1. LiLaTc2O6 (Pmc21): GGA-PBEsol largest site-resolved magnetic moment 1.06 μB, J$_s$ 0.00 T, E(lowest non-FM order) − E(FM) -143 meV per magnetic atom
2. ScMnGa (Imma): r²SCAN largest site-resolved magnetic moment 3.50 μB, J$_s$ 0.00 T, magnitude of the spin polarisation of the Fermi-level density of states 0.0 %, E(lowest non-FM order) − E(FM) -35 meV per magnetic atom
3. spinel CoCr$_2$O$_4$ (Fd$\bar{3}$m, no. 227): r2SCAN+rVV10 largest site-resolved magnetic moment 2.41 μB, J$_s$ 0.49 T, E(lowest non-FM order) − E(FM) -86 meV per magnetic atom [measured: saturation moment per atom = 0.0257 μB (spinel, 0 K)]
4. Rb$_2$AuF$_4$ (C2/c, no. 15): r²SCAN largest site-resolved magnetic moment 0.56 μB, J$_s$ 0.08 T, E(lowest non-FM order) − E(FM) 0.0 meV per magnetic atom
5. Rb$_2$CoO$_2$ (I4/mmm, no. 139): r2SCAN+rVV10 (remark: the magnetic order is undecided) largest site-resolved magnetic moment 2.21 μB, J$_s$ 0.00 T, E(lowest non-FM order) − E(FM) -0.4 meV per magnetic atom
6. RuIrBr$_6$ (P$\bar{3}$1m, no. 162): r2SCAN+rVV10 largest site-resolved magnetic moment 0.62 μB, J$_s$ 0.00 T, E(lowest non-FM order) − E(FM) -49.2 meV per magnetic atom
7. LiNbVF$_6$ (P4$_2$nm, no. 102): r2SCAN+U largest site-resolved magnetic moment 2.25 μB, J$_s$ 0.00 T, E(lowest non-FM order) − E(FM) -6 meV per magnetic atom
8. Pb2MnTeO6 (Fm-3m): r²SCAN largest site-resolved magnetic moment 4.06 μB, J$_s$ 0.00 T, E(lowest non-FM order) − E(FM) -68 meV per magnetic atom
9. Pd(BF4)F (P21): r²SCAN largest site-resolved magnetic moment 1.29 μB, J$_s$ 0.00 T, E(lowest non-FM order) − E(FM) -68 meV per magnetic atom
10. KNb$_3$O$_6$ (P6$_3$22, no. 182): r2SCAN+rVV10 largest site-resolved magnetic moment 0.22 μB, J$_s$ 0.00 T, E(lowest non-FM order) − E(FM) -47 meV per magnetic atom
11. SrCrHO$_2$ (Pmma, no. 51): r²SCAN largest site-resolved magnetic moment 2.19 μB, J$_s$ 0.00 T, E(lowest non-FM order) − E(FM) -148 meV per magnetic atom
12. Cs$_2$Mn$_3$S$_4$ (Ibam, no. 72): r²SCAN largest site-resolved magnetic moment 4.13 μB, J$_s$ 0.00 T, E(lowest non-FM order) − E(FM) -273 meV per magnetic atom